Computed values

compound & system & theory & remark & result \\
\hline
beta-Si₃N₄ (0001) surface, 6.0 NH₂/nm² + 6.0 NH/nm² & reaction N-WF5* + NH3 → N-WF4(NH2)* + HF (co-reactant's ligand exchange; following N-H* + WF6 → N-WF5* + HF; the grafted W is bonded to one N of the surface; one surface proton has also moved), 1.50 nm² cell & HSE06-D3(BJ)//r2SCAN+rVV10 & r2SCAN+rVV10 missed its lab check on barriers & surface reaction barrier from the adsorbed reactant, E_act 0.79 eV; ΔETS with reactants at infinite separation as reference 0.37 eV; barrier for the back reaction of the adsorbed products 0.30 eV; overall energy barrier including desorption (largest rise from any state to a later one) 1.01 eV \\
Cu(100), with half a layer of Cl in fourfold hollows (c(2×2)) & reaction H2 → H* + H* (on the surface's metal atoms), 1.01 nm² cell & rev-vdW-DF2//r2SCAN+rVV10 & r2SCAN+rVV10 missed its lab check on barriers & ETS − EIS, with the adsorbed state as initial state (IS) 1.70 eV; ΔE‡ relative to the separated reactants 1.65 eV \\